{"formula": "Ge2Sn", "sg": "P3m1", "case": "-1.5% biaxial strain in the (0001) plane", "xc": "PBE", "remark": "doubtful", "total energy per atom referenced to zero strain [meV per atom]": 4.437}
{"formula": "beta-brass (CuZn)", "case": "2.5 GPa", "xc": "PET-OMAD-S (machine-learned potential)", "remark": "without LO-TO splitting", "highest optical phonon frequency at Γ [cm^-1]": 214}
{"formula": "Zr4CN3", "sg": "Pm-3m, cubic", "case": "biaxial ε∥ = -1.2%, (001) plane", "xc": "PBE", "N(E) within ~0.2 eV of EF [states/eV per atom]": 0.284}
{"formula": "Co3NiCu3Zn", "sg": "P-6m2, hexagonal", "case": "8 GPa", "xc": "RPBE", "N(E) within ~0.2 eV of EF [states/eV per atom]": 0.789, "DOS spin polarization near EF [%]": -53.26, "maximum spin magnetic moment on a single atom [μ_B]": 1.501}